When an N atom (bonded to 2 C and Hf, and to Ru of the surface; one of 3 alike) of intact adsorbed HfCp(NMe2)3 on adsorbate-free Ru(0001) (coverage 0.99 × 10¹⁴ cm⁻²) is calculated with PBEsol ΔSCF on r2SCAN+rVV10 geometries (remark: not checked against measurements), the N 1s CLS (ref.: N bonded to 2 C and Hf in HfCp(NMe2)3 gas, WF of adsorbate-free surface added) is 1.12 eV.
When an N atom (bonded to 2 C and Si, and to Al of the surface) of intact adsorbed SiMe3(NMe2) on bare AlN (10-10) substrate (coverage 1.08 × 10¹⁴ cm⁻²) is calculated with r2SCAN ΔSCF on r2SCAN+rVV10 geometries (remark: not checked against measurements; at best metastable, as a reacted form is lower), the ΔBE(N 1s) vs. N bonded to 2 C and 1 Si in Me3SiNMe2(g) is 1.06 eV, the initial-state term of the nitrogen 1s core-level shift (CLS), taking nitrogen bonded to 2 C and Si in an isolated (CH₃)₃SiN(CH₃)₂ molecule as zero is 2.52 eV and the final-state (relaxation) part of the N 1s binding-energy shift vs N bound to 2 C and one Si in gaseous (dimethylamino)trimethylsilane is -1.46 eV.
When an N atom (in C2H7AlN; bonded to 2 H and Al; accepting 3 H bonds from N) of the adsorbed product of the step N-AlEt2* + NH3 → N-AlEt(NH2)* + C2H6 (earlier: AlEt3 monomer binds at N-H and loses Et as C2H6) on β-Si3N4(0001) with 6.0 NH2 and 6.0 NH per nm² (coverage 0.67 per nm²) is calculated with r2SCAN ΔSCF on r2SCAN+rVV10 geometries (remark: not checked against measurements; the product may have lower forms), the ΔE<sub>B</sub>(N 1s) relative to N bound to 3 H in NH<sub>3</sub>(g) is -3.80 eV, the initial-state contribution to the N 1s core-level shift relative to N bonded to 3 H in gas-phase NH<sub>3</sub> is -1.40 eV and the core-hole screening part of the N 1s CLS relative to N coordinated to 3 H in an isolated NH<sub>3</sub> molecule is -2.40 eV.
We ran PBEsol ΔSCF on HSE06 geometries on an N atom (bonded to 1 Al at 1.81 Å and 2 Ga at 1.85 Å; 3.7 Å from the defect's centre; 1.0 Å into the Al0.25Ga0.75N from the interface at the N face (000-1) of Al0.25Ga0.75N) at an N vacancy (charge -1; 2.3 Å into the amorphous Si3N4 from the interface at the N face (000-1) of Al0.25Ga0.75N) in a stack of Si<sub>3</sub>N<sub>4</sub> on polar-face Al<sub>0.25</sub>Ga<sub>0.75</sub>N (remark: atoms' shifts narrowly missed their lab check; one small model of the interface; includes a wider rearrangement of the stack; a bond of the stack has broken) and found that its E<sub>B</sub>(N 1s, with defect) − E<sub>B</sub>(N 1s, same atom without defect) is -2.55 eV, its N 1s core-level shift in the initial-state approximation, with respect to the same atom in the absence of the defect is -2.08 eV and its final-state relaxation contribution to the N 1s BE shift vs. the same atom with no defect is -0.47 eV.
We ran HSE06 ΔSCF on r2SCAN+rVV10 geometries on an N atom (in C9H17HfN2; bonded to 2 C and Hf, and to Hf of the surface; one of 2 alike) of the adsorbed product of the step HfCp(NMe2)3 → Hf(C5H5)(NMe2)2* + NMe2* on clean m-HfO<sub>2</sub>(-111) (coverage 0.76 × 10¹⁴ cm⁻²) (remark: not checked against measurements; the product may have lower forms) and found that its shift in N 1s core-electron binding energy (CEBE) from N coordinated to 2 C and one Hf in an isolated HfCp(NMe2)3 molecule is 0.41 eV.
When an N atom (in C6H18N3Sn; bonded to 2 C and Sn, and to Zn of the surface; one of 2 alike) of the adsorbed product of the step O-H* + Sn(NMe2)4 → O-Sn(NMe2)3* + HNMe2 on hydroxylated wurtzite ZnO(0001) surface with 5.6 OH per nm² in bridge sites (coverage 0.92 × 10¹⁴ cm⁻²) is calculated with HSE06 ΔSCF on r2SCAN+rVV10 geometries (remark: not checked against measurements; the slab has an unscreened polarization field; the product may have lower forms), the ΔE<sub>B</sub>(N 1s) vs. gas-phase Sn[N(CH3)2]4 (N bonded to 2 C and Sn) is -2.30 eV.
We ran r2SCAN ΔSCF on r2SCAN+rVV10 geometries on an N atom (in C3H10N, which has no bond to the surface; bonded to H and 3 C; donating an H bond to O) of reacted NMe3 (turned into C3H10N (with H from the slab, with no bond to the surface)) on amorphous SiO<sub>2</sub> bearing 4.1 OH groups per square nanometer (coverage 0.69 × 10¹⁴ cm⁻²) (remark: not checked against measurements; one small patch, and a learned potential made the glass; the surface is metastable, as it has a lower form; other products may be lower) and found that its core-level N 1s binding-energy shift (relative to N bonded to 3 C in gaseous NMe3) is 2.67 eV, its initial-state part of the N 1s shift (relative to N bonded to 3 C in gaseous NMe3) is 3.54 eV and its final-state (screening) part of the N 1s shift (relative to N bonded to 3 C in gaseous NMe3) is -0.87 eV.
When an N atom (bonded to 2 Si at 1.62 to 1.63 Å with an angle of 127°; 0.0 Å from the defect's centre; 5.1 Å into the amorphous Si3N4 from the interface) at an N dangling bond (backed by two Si) (charge -1; 5.1 Å into the amorphous Si3N4 from the interface) in a stack of SiO2 on Si3N4 (model 2) is calculated with PBEsol ΔSCF on HSE06 geometries (remark: atoms' shifts narrowly missed their lab check; one small model of the interface), the E<sub>B</sub>(N 1s, with defect) − E<sub>B</sub>(N 1s, same atom without defect) is -2.72 eV, the N 1s core-level shift in the initial-state approximation, with respect to the same atom in the absence of the defect is -2.21 eV and the final-state relaxation contribution to the N 1s BE shift vs. the same atom with no defect is -0.51 eV.